First-principles data

Tl2CeBr6 in R-3 was studied in r2SCAN+SOC, where its valence-band spin-splitting energy equals 0.00 meV, its α (VB spin splitting) equals 0.00 eV Å, its conduction-band spin splitting Δc equals 0.00 meV and its spin-splitting coefficient αCB equals 0.00 eV Å.
Within r2SCAN+SOC, C12H16N2O4S2 in P21 is found to have a valence-band spin-splitting energy of 7 meV and a conduction-band spin splitting Δc of 0.00 meV.
Ba5Bi2OSe in P4/mmm, tetragonal was studied in r2SCAN+SOC, where its valence-band spin-splitting energy equals 0.00 meV, its α (VB spin splitting) equals 0.00 eV Å, its conduction-band spin splitting Δc equals 0.00 meV and its spin-splitting coefficient αCB equals 0.00 eV Å.
RbTlY2S4 in P-6m2, hexagonal was studied in r2SCAN+SOC, where its valence-band spin-splitting energy equals 0.00 meV and its conduction-band spin splitting Δc equals 600 meV.
Within r2SCAN+SOC, Cs2S2O7 in C2/c, monoclinic is found to have a valence-band spin-splitting energy of 0.00 meV, an α (VB spin splitting) of 0.00 eV Å, a conduction-band spin splitting Δc of 0.00 meV and a spin-splitting coefficient αCB of 0.00 eV Å.
Within r2SCAN+SOC, SrGa2O4 in I-42d, tetragonal is found to have a valence-band spin-splitting energy of 0.00 meV and a conduction-band spin splitting Δc of 0.00 meV.
Within r2SCAN+SOC, SrCaSn in P4/nmm is found to have a valence-band spin-splitting energy of 0.00 meV, an α (VB spin splitting) of 0.00 eV Å, a conduction-band spin splitting Δc of 0.00 meV and a spin-splitting coefficient αCB of 0.00 eV Å.
Within r2SCAN+SOC, Cs2LiTlCl6 in Fm-3m, cubic is found to have a valence-band spin-splitting energy of 0.00 meV, an α (VB spin splitting) of 0.00 eV Å, a conduction-band spin splitting Δc of 0.00 meV and a spin-splitting coefficient αCB of 0.00 eV Å.
CeH2Cl6 in C2/c was studied in r2SCAN+SOC, where its valence-band spin-splitting energy equals 0.00 meV, its α (VB spin splitting) equals 0.00 eV Å, its conduction-band spin splitting Δc equals 0.00 meV and its spin-splitting coefficient αCB equals 0.00 eV Å.
Within r2SCAN+SOC, Na5AsS4Cl2 in Amm2, orthorhombic is found to have a valence-band spin-splitting energy of 0.00 meV and a conduction-band spin splitting Δc of 0.00 meV.
Sr3N2 in C2/m, monoclinic was studied in r2SCAN+SOC, where its valence-band spin-splitting energy equals 0.00 meV, its α (VB spin splitting) equals 0.00 eV Å, its conduction-band spin splitting Δc equals 0.00 meV and its spin-splitting coefficient αCB equals 0.00 eV Å.
Within r2SCAN+SOC, Rb2MoO4 in Pnma is found to have a valence-band spin-splitting energy of 0.00 meV, an α (VB spin splitting) of 0.00 eV Å, a conduction-band spin splitting Δc of 0.00 meV and a spin-splitting coefficient αCB of 0.00 eV Å.
K4HfSe4 in P4_2/nmc, tetragonal was studied in r2SCAN+SOC, where its valence-band spin-splitting energy equals 0.00 meV, its α (VB spin splitting) equals 0.00 eV Å, its conduction-band spin splitting Δc equals 0.00 meV and its spin-splitting coefficient αCB equals 0.00 eV Å.
KAgSeO4 in P31c, trigonal was studied in r2SCAN+SOC, where its valence-band spin-splitting energy equals 0.00 meV and its conduction-band spin splitting Δc equals 0.00 meV.
Within r2SCAN+SOC, KPbBr3 in Cmcm is found to have a valence-band spin-splitting energy of 0.00 meV, an α (VB spin splitting) of 0.00 eV Å, a conduction-band spin splitting Δc of 0.00 meV and a spin-splitting coefficient αCB of 0.00 eV Å.
BaSr2Po3 in P-3m1, trigonal was studied in r2SCAN+SOC, where its valence-band spin-splitting energy equals 0.00 meV, its α (VB spin splitting) equals 0.00 eV Å, its conduction-band spin splitting Δc equals 0.00 meV and its spin-splitting coefficient αCB equals 0.00 eV Å.